{"compound": "bare Cu(100) surface", "system": "ordered monolayer of the phosphonic acid C6H7O3P (R-PO(OH)2 → RPO3* + H2, R = phenyl), molecules packed at 4.51 per nm², 2 to a cell", "method": "BEEF-vdW on rev-vdW-DF2 geometries", "remark": "not checked against measurements", "reaction energy per molecule (from the uncoated surface and the gas, negative if favourable) [eV]": -0.76, "work function of the uncoated surface [eV]": 4.73}
{"compound": "bare m-WO3(001) surface", "system": "ordered monolayer of the phosphonic acid C12H24F3O3P (R-PO(OH)2 → RPO3H* + H*, R = 12,12,12-trifluorododecyl, H* on a surface anion), molecules packed at 1.84 per nm², 1 to a cell", "method": "BEEF-vdW on rev-vdW-DF2 geometries", "remark": "not checked against measurements; protons moved, so the layer isn't quite the equation's product", "reaction energy per molecule (from the uncoated surface and the gas, negative if favourable) [eV]": -2.38}
{"compound": "clean (0001) facet of α-phase Al2O3", "system": "ordered monolayer of the phosphonic acid C6H6F9O3P (R-PO(OH)2 → RPO3H* + H*, R = 1H,1H,2H,2H-perfluorohexyl, H* on a surface anion), molecules packed at 2.04 per nm², 2 to a cell", "method": "optB88-vdW on rev-vdW-DF2 geometries", "remark": "not checked against measurements; protons moved, so the layer isn't quite the equation's product; includes a rearrangement of the surface", "reaction energy per molecule (from the uncoated surface and the gas, negative if favourable) [eV]": -4.96}
{"compound": "uncoated TiN(100) substrate", "system": "ordered monolayer of the thiol C4H10S (R-SH → RS* + ½ H2, R = butyl), molecules packed at 3.74 per nm², 1 to a cell", "method": "r2SCAN+rVV10 on rev-vdW-DF2 geometries", "remark": "not checked against measurements", "reaction energy per molecule (from the uncoated surface and the gas, negative if favourable) [eV]": -1.58, "work function of the uncoated surface [eV]": 2.80}
{"compound": "bare Mo(110) surface", "system": "ordered monolayer of the thiol C12H23F3S (R-SH → RS* + ½ H2, R = 12,12,12-trifluorododecyl), molecules packed at 4.09 per nm², 2 to a cell", "method": "optB88-vdW on rev-vdW-DF2 geometries", "remark": "not checked against measurements", "reaction energy per molecule (from the uncoated surface and the gas, negative if favourable) [eV]": -3.83}
{"compound": "bare W(110) surface", "system": "ordered monolayer of the thiol C4H10S (R-SH → RS* + ½ H2, R = butyl), molecules packed at 3.54 per nm², 1 to a cell", "method": "BEEF-vdW on rev-vdW-DF2 geometries", "remark": "not checked against measurements", "reaction energy per molecule (from the uncoated surface and the gas, negative if favourable) [eV]": -2.32, "work function of the uncoated surface [eV]": 5.05}
{"compound": "bare m-HfO2(001) surface", "system": "ordered monolayer of the amine C12H27N (R-NH2 → RNH2*, R = dodecyl), molecules packed at 3.79 per nm², 1 to a cell", "method": "rev-vdW-DF2", "remark": "not checked against measurements", "reaction energy per molecule (from the uncoated surface and the gas, negative if favourable) [eV]": -2.50, "reaction energy per area (from the uncoated surface and the gas, negative if favourable) [eV/nm²]": -9.5}
{"compound": "bare anatase TiO2(101)", "system": "ordered monolayer of the carboxylic acid C19H38O2 (R-COOH → RCOO* + H*, R = octadecyl, H* on a surface anion), 5.17 molecules per nm², 2 per cell", "method": "rev-vdW-DF2", "remark": "not checked against measurements", "reaction energy per molecule (from the uncoated surface and the gas, negative if favourable) [eV]": -2.66, "reaction energy per area (from the uncoated surface and the gas, negative if favourable) [eV/nm²]": -13.8}